Simulation summary

Task: estimate the LAK on r2SCAN geometries result for an O atom (bonded to 2 In and 1 Ga; to 3 In and 1 Ga without the defect; 3.06 Å from the defect) at interstitial H (charge +1; as a hydroxyl; nearest metals Ga at 2.4 Å, In at 2.6 Å, Zn at 2.7 Å, Zn at 2.7 Å and Ga at 2.9 Å) in amorphous InGaZnO4 cooled from the melt at 3 K/ps (remark: such values missed their lab check; a learned potential made the glass).
Answer: ¹⁷O NMR quadrupolar coupling parameter C_Q 5.40 MHz